compound & space group & case & method & remark & Al 2p core-electron binding energy shift (ΔCEBE) relative to the pristine lattice [eV] \\
\hline
wurtzite AlN & P63mc & Ge on Al's site next to interstitial N, charge -2, atom: Al with 5 N at 1.85 to 2.03 Å, 2.0 Å from the defect & HSE06 ΔSCF on r2SCAN geometries & such values missed their lab check, which had only other elements & -1.38 \\